Simulation summary

compound  space group  theory  bulk modulus [GPa]
HfH2S  R3m  DFT-r2SCAN  128